First-principles data

Calculations on orthorhombic ordered W0.25Mo0.75Se2 (Pmm2, orthorhombic) with HSEsol yield a theoretical bandgap energy of 1.34 eV.